Calculations on tetragonal Tl2CdF4 (I4/mmm, No. 139) with r2SCAN+rVV10 yield a magnetic moment of 0.00 μB per atom.
With GGA-PBE, we obtain for tetragonal Fe2NiPt (P4/mmm, No. 123) a magnetic moment of 1.65 μB per atom.
Calculations on hexagonal YNi4B (P6/mmm, No. 191) with r²SCAN yield a magnetic moment of 0.00 μB per atom.
Calculations on tetragonal CsTlHfO3 (I4mm, No. 107) with r²SCAN yield a magnetic moment of 0.00 μB per atom.
Calculations on rhombohedral Cs3Sb7 (R-3, No. 148) with r2SCAN+rVV10 yield a magnetic moment of 0.00 μB per atom.
Calculations on monoclinic (NH2S2Cl)2(S2Cl2)(Cl2)2 (C2, No. 5) with r2SCAN+rVV10 yield a magnetic moment of 0.00 μB per atom.
With r2SCAN+rVV10, we obtain for monoclinic Y(OH)F2·H2O (C2/m, No. 12) a magnetic moment of 0.00 μB per atom.
Calculations on Cs3Ho2F9 (P63/mmc) with HSE (remark: 4f moments left out) yield a magnetic moment of 0.00 μB per atom.
Calculations on rhombohedral Ti2FeRhSb2 (R3m, No. 160) with r²SCAN yield a magnetic moment of 0.00 μB per atom.
Calculations on orthorhombic Ce4Ni3Pt (Pmm2, No. 25) with r²SCAN yield a magnetic moment of 0.52 μB per atom.
Calculations on monoclinic BiSe2 (bismuth diselenide) (C2/m, No. 12) with r2SCAN+rVV10 yield a magnetic moment of 0.00 μB per atom.
Calculations on monoclinic CsAgCl2 (P2/m, No. 10) with r²SCAN yield a magnetic moment of 0.00 μB per atom.